IrSF in No. 105
functional: r²SCAN+rVV10
magnetic moment per atom: 0.00 μB per atom

LaCu2O3 in Cmmm
functional: r²SCAN+U
magnetic moment per atom: 0.00 μB per atom

Fe6Pd in C2/m
functional: DFT (r2SCAN)
magnetic moment per atom: 2.46 μB per atom

VAsO4 in No. 14
functional: r²SCAN+U
remark: the magnetic order is undecided
magnetic moment per atom: 0.33 μB per atom

K2Mg3Pb2 in No. 72
functional: r²SCANh
magnetic moment per atom: 0.00 μB per atom

Cu4O in C2/m
functional: DFT (r2SCAN)
magnetic moment per atom: 0.00 μB per atom

Mn4GaGe in No. 129
functional: DFT (r2SCAN)
magnetic moment per atom: 0.00 μB per atom

Fe2MoO6 in No. 160
functional: hybrid DFT (HSE06)
magnetic moment per atom: 0.00 μB per atom